DFT results

formula  case  functional  shortest bond length between an Mo atom of the adsorbate and an O atom of the surface [Å]  largest Mo-O bond length change upon adsorption [Å]  largest Mo-Cl bond length change upon adsorption [Å]
MoO2Cl2 adsorbed on bare α-MoO3(010)  coverage 0.77 per nm², intact  r2SCAN+rVV10  2.76  0.013  0.009